elementary step Al(N(CH3)2)3* + CuCl* → Al(N(CH3)2)3Cl* + Cu* on the Al termination of θ-CuAl2(001) / rev-vdW-DF2 (remark: the surface itself rearranges) / stretched Cu-Cl bond length in the TS geometry (bond breaking) 3.49 angstrom / aluminum-chlorine distance in the activated complex (bond being formed) 2.43 angstrom / magnitude of the TS imaginary frequency with the slab atoms held fixed 37 1/cm / zero-point energy correction to the forward activation energy 0.01 eV
Na-for-W substitution in amorphous W2C, averaged over sites / RPBE on r²SCAN geometries (remark: not checked against measurements; a learned potential made the glass) / E_sub (vs. bulk Na and bulk W) 1.78 eV
the reaction CH3CHCH2* → CH2CHCH2* + H* on Si-terminated PtSi(011) (axes b < a < c) / rev-vdW-DF2 (remark: not checked against measurements) / reaction energy at infinite separation of the adsorbed species -0.04 eV
surface-bound (CH3)3CN on the Si-terminated (112) plane of tetragonal-phase WSi2, 1.66 nm² of surface per periodic cell / RPBE//rev-vdW-DF2 (remark: not checked against measurements; the surface itself rearranges; a forced packing, past saturation) / integral formation energy per adsorbate at 4.8 nm⁻² coverage, vs. CH4(g), NH3(g) and H2(g) 5.37 eV
dissociation of adsorbed Ta(HCl)(NH)Cl2 to adsorbed Ta(NH)Cl2 and HCl on N-terminated ε-TaN(10-11) / harmonic transition-state theory on RPBE//rev-vdW-DF2 (remark: a reactant or product has no intact minimum) / lg(k_fwd/s⁻¹) at 200 °C 4.7 / lg(k_fwd/s⁻¹) at 300 °C 6.1 / lg(k_fwd/s⁻¹) at 400 °C 7.0
bare Ru(0001) surface, tricarbonyl(trimethylenemethane)ruthenium adsorbed on a full inhibitor layer of ethanol (bound by EtOH → C2H5O* + ½ H2; 5.7 per nm²), less one molecule per cell,, surface cell area 1.57 nm², p = 10 Pa / transition-state theory on rev-vdW-DF2//r²SCAN+rVV10 (remark: not checked against measurements; it binds more strongly between the inhibitors; with estimated vibrations) / log10 of the equilibrium fractional coverage by the intact molecule at 250 °C, ignoring reactions -11.3
tetragonal pentamolybdenum trisilicide (Mo5Si3) [I4/mcm], (110) surface, outer planes as cut: Mo2/Si/Mo2/Mo2Si2 at depths of 0.0/0.1/1.0/2.4 Å, axes: 9.7 × 9.7 × 4.9 Å / r²SCAN+rVV10//rev-vdW-DF2 (remark: not checked against measurements) / surface formation energy (at mid-range chemical potentials) 3.25 J m-2
N_O in amorphous In-Ga-Zn-O (In:Ga:Zn = 2:1:2), O site, d(O–Zn) = 2.03, 2.08 Å and d(O–In) = 2.11, 2.25 Å in the defect-free cell, E_F = E_CBM, chemical potentials from ½N2 and ½O2 / hybrid DFT (HSE06) (remark: a learned potential made the glass; not checked against measurements, and a related check on crystals missed; one site in one model) / E_f (q = +1) 5.29 eV / E_f (q = -1) 3.91 eV
one potassium atom on an unsupported, defect-free monolayer of InSe / RPBE on r²SCAN+rVV10 geometries (remark: the same calculation in r2SCAN+rVV10 missed its lab check; may not be converged) / depth of the deepest binding site below the free-atom energy (positive if bound) 1.28 eV / energy at the top of the pass-through barrier, relative to the atom far from the sheet 1.64 eV
cubic lead (Pb) [Fm-3m], monocrystalline, zero surface specularity, mean over crystallographic orientations / RPBE + a Boltzmann size-effect model (remark: not checked against measurements; the lattice has imaginary phonons at 295 K in one or more functionals) / resistivity of a 5 nm wide square wire at 295 K 33.0 uOhm cm / resistivity of a 10 nm wide square wire at 295 K 24.2 uOhm cm / resistivity of a 20 nm wide square wire at 295 K 19.8 uOhm cm / resistivity of a 50 nm wide square wire at 295 K 17.3 uOhm cm
4H-silicon carbide [P6_3mc], nearest-neighbor P_Si–P_C pair, lowest-energy configuration for each charge state / hybrid DFT (HSE06) (remark: the pair may not be bound; not checked against measurements) / lowest of the three principal elastic dipole components, charge +2, Fermi level pinned to the VBM (positive = lattice dilation) 7.8 eV / P_2 (principal elastic dipole components ordered P_1 ≤ P_2 ≤ P_3, positive = expansive), q = +2, E_F = E_VBM 16.0 eV / largest principal value of the elastic dipole tensor in charge state +2 with the Fermi level at the VBM (positive for lattice expansion) 16.7 eV
zinc-blende Si0.5Ge0.5 [F-43m], S_Si, ordered alloy, total magnetic moment 0 μB for q = +2 and 1 μB for q = +1 / hybrid DFT (HSE06) / total mass-weighted distortion ΔQ (+2/+1) 0.60 amu^½ Å / max. atomic displacement, +2/+1 0.02 angstrom